[RPBE ΔSCF on r²SCAN+rVV10 geometries] clean (110) surface of RuAl, surface Ru atom (bonded to H, 6 Al and 4 Ru, and to Si of the adsorbate; 0.2 Å above the adsorbate-free surface's top heavy atom) beside intact adsorbed SiH3, adsorbate coverage of 1.00 per nm² (remark: its lab check passed, but had no case like this; partly dissociated, with a bond stretched by over 18%; at best metastable, as a reacted form is lower): XPS chemical shift of Ru 3d5/2 from the substrate component = 0.29 eV
[r²SCAN with HSE06 band edges] monoclinic ordered Ga0.125Al0.875N (space group Cm), W at an interstitial site (W_i), alloy with ordered site occupancies (remark: a lower state may be missing; spin-orbit coupling matters here, and is left out; less sure for a partly filled d or f shell; a charge may not be stable; the host's gap may be too narrow): trap level E_t − E_v (0/−) = 5.07 eV, trap depth E_c − E_t (0/−) = 0.16 eV, trap level E_t − E_v (−/2−) = 5.18 eV, trap depth E_c − E_t (−/2−) = 0.05 eV